First-principles data

rhombohedral Co₂Sn₃S₃ (R-3) (partner: MgO(001)) was studied in a learned potential, on a structure that it relaxed and DFT didn't, where its work of adhesion to MgO(001) by a learned potential, on a structure that it relaxed and DFT didn't equals 0.18 J/m², its wetting ratio with MgO(001) by a learned potential, on a structure that it relaxed and DFT didn't equals 0.070 and its energy of the interface with MgO(001) by a learned potential, on a structure that it relaxed and DFT didn't equals 2.20 J/m².